Ni2Si (Fm-3m)
functional: SevenNet-l3i5 (machine-learned potential)
min. optical phonon freq. at Γ (imag. as negative): 209.6 cm⁻¹

Zn₃Sn₂As₂O₂ (I4/mmm)
functional: DFT-PBEsol
min. optical phonon freq. at Γ (imag. as negative): -143.4 cm⁻¹